Compound & Symmetry & System & Theory & Remark & Principal ¹³C hyperfine value (smallest in size) [MHz] & Principal ¹³C hyperfine value (middle in size) [MHz] & Principal ¹³C hyperfine value (largest in size) [MHz] & Core-polarization part of the isotropic ¹³C hyperfine coupling [MHz] \\
\hline
4H-SiC & P63mc & vanadium (V, which isn't a vacancy) on Si's site next to a vacancy of Si, 4H polytype, charge -1, spin 1, on the hexagonal site of Si and the quasi-cubic site of Si, about Cs symmetry, nucleus: C with 3 Si at 1.84 Å, with the most spin & hybrid DFT (HSE06) & - & 40.2 & 40.6 & 119 & -30.0 \\
wurtzite AlN & P63mc & C on N's site next to Mg on Al's site, charge 0, spin 1, about Cs symmetry, nucleus: C with 3 Al at 1.95 to 2.03 Å and 1 Mg at 2.24 Å, part of the defect and with the most spin & hybrid DFT (HSE06) & the ground state is unsure & -41.8 & 45.4 & 55.2 & -69.7 \\
carbon & Fd$\bar{3}$m & B$_\text{C}$–S$_\text{C}$ center, charge 0, spin 1/2, about Cs symmetry, nucleus: C with 4 C at 1.52 to 1.55 Å, 3.92 Å from the atom with the most spin, mean of 2 alike & hybrid DFT (HSE06) & - & 23.7 & 24.0 & 28.2 & -0.71 \\
BN & F-43m & C on N's site next to S on N's site, charge +1, spin 1/2, about Cs symmetry, nucleus: C with 4 B at 1.57 to 1.70 Å, part of the defect and with the most spin & hybrid DFT (HSE06) & - & -25.1 & -25.2 & 102 & -47.4 \\